DFT results

| Formula | Symmetry | Case | Functional | ΔHf [eV atom⁻¹] |
|---|---|---|---|---|
| gallium aluminum oxide (GaAlO₃) | R3c | - | GGA-PBEsol | -2.55 |
| titanium tantalum niobium carbide (TiTaNbC₃) | P3̄m1 | P-3m1 order with 0% unlike pairs | rev-vdW-DF2 | -0.75 |